When interstitial H in Ti5Si3 (P63/mcm) (under 1 bar of H2, if no compound forms) is calculated with RPBE on rescaled r²SCAN geometries (remark: not checked against measurements; beyond the dilute limit, so only a formal value), the log10 of the equilibrium concentration of dissolved H in atoms per host atom at 100 °C is 1.5 and the log10 of the equilibrium concentration of dissolved H in atoms per host atom at 400 °C is -1.0.